Calculated properties

At the HSE06 level, a W interstitial in w-AlN (remark: the guest may have taken a host atom's site) shows a nearest-neighbour W–N distance, charge state +5 of 1.82 angstrom and a nearest-neighbour W–N distance, charge state +4 of 1.92 angstrom.

At the r2SCAN level, Al-site W in Al3YN4 in Cm, monoclinic (an ordered alloy, on the 2a site with 4 N neighbours at a mean 1.96 Å) shows a nearest-neighbour W–N distance, charge state -1 of 2.01 angstrom and an off-center displacement of W (charge state -1) of 0.59 angstrom.